DFT results

According to hybrid DFT (HSE06), SnHPO₃ (space group P3̄) has a calculated smallest direct gap of 4.85 eV and a calculated Eg^SOC of 3.74 eV.
At the hybrid DFT (HSE06) level, TlAcTe2 (space group R-3m) shows a calculated smallest direct gap of 2.26 eV and a calculated Eg^SOC of 1.60 eV.